DFT results

| Formula | System | Method | Remark | Result |
|---|---|---|---|---|
| atom of zirconium in place of silicon at the coincidence boundary between Si-terminated (111) CoSi₂ and Ta-terminated (0001) TaN of the WC structure type | 1 solute per 0.86 nm², 7:12 surface unit cell match, twist angle 10.9°, TaN strain -2.2% and -2.2% | r2SCAN | not checked against measurements; an idealized interface, with no sites tried inside the TaN | segregation energy from a substitutional site in bulk CoSi2 (negative if bound) (most stable site) -1.30 eV |
| Ru substituting for Co at the Σ3 (112)[1-10] symmetric tilt grain boundary in fluorite CoSi2 | substituting on the most compressed Co site, one solute atom per 1.04 nm² | r2SCAN | not checked against measurements | segregation energy from a substitutional site in bulk CoSi2 (negative if bound) 0.05 eV |